Calculated properties

When SrFeCO2 (P4/mmm) (uniaxially strained by -0.75% along [001]) is calculated with r2SCAN+rVV10, the density of states within about 0.2 eV of the Fermi level is 0.225 states/eV per atom, the spin polarisation near the Fermi level is 15.64 % and the largest spin moment on one atom is 2.841 μB.
When Hf3Nb4C3N4 (Cm) is calculated with SevenNet-l3i5 (machine-learned potential), the shear modulus (Hill average) is 122.4 GPa, the Young's modulus (Hill average) is 316.8 GPa, the Poisson's ratio (Hill average) is 0.294, the longitudinal speed of sound in a polycrystal is 6.411 km/s, the transverse speed of sound in a polycrystal is 3.463 km/s and the elastic Debye temperature is 508.2 K.
When BaMnPAs (I4/mmm) (+1.6% (110) biaxial strain) is calculated with GGA-PBEsol, the net magnetic moment is 0.00 μB per atom.
When Sc3AlGaN5 (Cm) is calculated with GGA-PBEsol, the mean distance from the Al site to its 6 nearest neighbours is 2.112 Å.
We ran PET-OMat-S+D3(BJ) (machine-learned potential) on Hf3Si3N8 (R-3m) and found that its formation energy is -1.21 eV per atom.
When hcp gold (P63/mmc) is calculated with LAK (remark: doubtful), the density of states within about 0.2 eV of the Fermi level is 0.279 states/eV per atom and the energy relative to the fcc structure is 4.79 meV/atom.
We ran r²SCAN on cubic dititanium carbide ((001) biaxial strain, ε∥ = +3%, ε⊥ = 0) and found that its mean distance to the nearest neighbour is 2.117 Å, its shortest distance from C to its first shell of neighbours is 2.117 Å and its longest distance from C to its first shell of neighbours is 2.139 Å.
When SnVS3Se (P3m1) (at p = 6 GPa) is calculated with LDA, the density of states within about 0.2 eV of the Fermi level is 0.505 states/eV per atom and the largest spin moment on one atom is 0.000 μB.